First-principles data

- VTi3C3N in R3m, (11-20) surface, 4.5 Å film: PBEsol DOS within ~0.2 eV of E$_F$ 0.467 states/eV per atom
- Ni2CuAl4 in Amm2, (010) surface, 6.9 Å film: r2SCAN DOS within ~0.2 eV of E$_F$ 0.450 states/eV per atom
- tetragonal U$_2$O$_2$Te(101) slab in I4/mmm, thickness t = 11.1 Å: r2SCAN (remark: doubtful) DOS within ~0.2 eV of E$_F$ 0.611 states/eV per atom, spin polarization P close to the Fermi level 99.96 %
- hexagonal Sn$_3$PtRh$_2$La$_3$(10$\bar{1}$0) slab in P$\bar{6}$2m, thickness t = 6.5 Å: HSE06 DOS within ~0.2 eV of E$_F$ 0.409 states/eV per atom
- tetragonal Rh$_2$NbCa(110) slab in P4/mmm, thickness t = 6.7 Å: r2SCAN+D3(BJ) DOS within ~0.2 eV of E$_F$ 0.838 states/eV per atom
- tetragonal RuMn$_4$Nb$_5$(110) slab in P4/mmm, thickness t = 8.6 Å: r2SCAN (remark: doubtful: the cells may be in different spin or electronic states, so their differences needn't come from the stated change) DOS within ~0.2 eV of E$_F$ 0.706 states/eV per atom
- monoclinic YCaO$_4$(010) slab in Cm, thickness t = 3.7 Å: LDA DOS within ~0.2 eV of E$_F$ 1.155 states/eV per atom
- monoclinic AuPtCa$_2$(100) slab in P2$_1$/m, thickness t = 10.8 Å: r2SCAN (remark: doubtful) DOS within ~0.2 eV of E$_F$ 0.357 states/eV per atom
- V3Mo in Cmcm: vdW-DF3-opt2 DOS within ~0.2 eV of E$_F$ 1.353 states/eV per atom
- YHg3 in P63/mmc, (10-10) surface, 11.3 Å film: r2SCAN+SOC DOS within ~0.2 eV of E$_F$ 0.643 states/eV per atom
- tetragonal Ni$_2$Fe(101) slab in I4$_1$/amd, thickness t = 10.3 Å: PBEsol DOS within ~0.2 eV of E$_F$ 0.901 states/eV per atom, spin polarization P close to the Fermi level -67.90 %, maximum local spin moment 3.086 μB
- tetragonal Al$_2$Ni$_2$Sc(100) slab in P4/nmm, thickness t = 7.6 Å: HSE12s DOS within ~0.2 eV of E$_F$ 0.405 states/eV per atom